Calculated properties

MgSe2 in C2/m, (001) surface, 9.7 Å film
functional: HSE06
electron affinity: 4.22 eV

AuNaSe2(010) surface in P2_1/c, 16.7 Å thick film
functional: vdW-DF3-opt2
electron affinity: 4.87 eV

NbBa2Li3N4(001) surface in C2/c, 9.6 Å thick film
functional: r2SCAN+SOC
electron affinity: 1.08 eV

PbCl2-type EuCl2(010) surface, 4.4 Å thick film
functional: r²SCAN
electron affinity: 2.24 eV